According to rev-vdW-DF2, CH2CH/Mo(321) (remark: some starts fell apart, so it may be short-lived) has a net Bader charge on the adsorbate of -1.12 e, a work function change on adsorption (one adsorbate per 1.11 nm²) of -0.13 eV and a highest harmonic wavenumber of the adsorbate of 2713 cm-1.

According to rev-vdW-DF2, RuO/Ru(10-15) has a net Bader charge on the adsorbate of -0.60 e, a work function change on adsorption (one adsorbate per 1.35 nm²) of 0.18 eV and a highest harmonic wavenumber of the adsorbate of 565 cm-1.